Computed values

compound	method	remark	result
W(110) on Sc2O3(110) (bixbyite structure)	r²SCAN+rVV10 with HSE06 band edges	-	electron barrier 1.70 eV
In0.3125Al0.3125Ga0.375As0.5Sb0.5/In0.875Al0.125As on InAs(001)	HSE06 with spin–orbit coupling	-	electron barrier from the first layer into the second -0.575 eV; hole barrier from the first layer into the second 0.288 eV; calculated first layer's gap 0.775 eV; calculated second layer's gap 0.487 eV
Cd(0001) on top of YF$_{3}$(010)	r²SCAN+rVV10	this method failed a lab check: a work of adhesion's change between two substrates	work of separation 0.300 J/m²; work of adhesion (at most twice the metal's surface energy) 0.302 J/m²; contact angle 110 degrees
stannite-type Cu$_{2}$CdGeTe$_{4}$(110) with a fcc Ni(110) overlayer	r²SCAN+rVV10	-	shortest distance across 2.41 Å; interface dipole -0.624 eV
tetragonal YPO$_{4}$(100) with an orthorhombic ZrPtGe(001) overlayer	r²SCAN+rVV10	-	shortest distance across 2.20 Å; interface dipole -0.0968 eV
NaCl-type KH(100) with an orthorhombic SiS$_{2}$(010) overlayer	r²SCAN+rVV10	-	work of separation 0.155 J/m²; shortest distance across 3.56 Å; interface dipole 0.177 eV
L12 NbRh$_{3}$(110) with a body-centered cubic Li(110) overlayer, coincidence cell 3	r²SCAN+rVV10	-	shortest distance across 2.50 Å; contact potential -0.719 eV
orthorhombic ZnAs(001) with a face-centered cubic Au(100) overlayer, coincidence cell 4	r²SCAN+rVV10	this method failed a lab check: work of separation	work of separation 1.51 J/m²
t-HfO$_{2}$(001) with a tetragonal CoPt(100) overlayer, coincidence cell 2	r²SCAN+rVV10	-	shortest distance across 1.97 Å; interface dipole -0.102 eV
tetragonal BaS$_{3}$(100) with a hexagonal CaIn$_{2}$P$_{2}$(0001) overlayer, coincidence cell 2	r²SCAN+rVV10	-	work of separation 1.46 J/m²; shortest distance across 2.45 Å; interface dipole 0.695 eV
rhombohedral Sb(0001) on a pyroxene-type BiGaO$_{3}$(001) substrate	r²SCAN+rVV10 with HSE06 band edges	this method failed a lab check: a barrier's change between two metals on one substrate	electron barrier 0.443 eV; hole barrier 2.50 eV
rhombohedral Y$_{6}$WO$_{12}$(10-11)/hexagonal BeO(11-20)	r²SCAN+rVV10 with HSE06 band edges	-	valence offset (film less substrate) 0.472 eV; conduction offset (film less substrate) -4.71 eV